First-principles data

Task: estimate the r²SCAN result for SrBaZr2O6 (Amm2, No. 38).
Answer: conduction-band effective mass 0.52 m_0

Q: What does r²SCAN give for ZrSiC2 (P63mc, No. 186)?
A: The conduction-band effective mass is 0.25 m_0.

Task: estimate the PBEsol result for Cu2GaAlO4 (P-3m1, No. 164) (at the lattice parameters of Cu2InAlO4).
Answer: conduction-band effective mass 0.48 m_0

In experiments on unstrained BaTiO3 (P4mm), the electron mass is 6.5 m_e.
Q: What does revPBE give for tetragonal BaTiO3 (P4mm) (+3% biaxial strain in the (100) plane, other dimensions held)?
A: The conduction-band effective mass is 0.68 m_0.

Q: What does vdW-DF-C09 give for GeSi5N8 (Pm)?
A: The conduction-band effective mass is 0.51 m_0.

Task: estimate the PBEsol result for GeSiO4 (P21/c, No. 14) (uniaxial strain ∥ [010]: -0.5%).
Answer: conduction-band effective mass 0.36 m_0

Q: What does revPBE give for BaAlSiH (P3m1, No. 156) (-1% (0001) biaxial strain)?
A: The conduction-band effective mass is 0.29 m_0.

Q: What does rev-vdW-DF2 give for PbZnNCl (P3m1, No. 156) (+3% (0001) biaxial strain)?
A: The conduction-band effective mass is 0.42 m_0.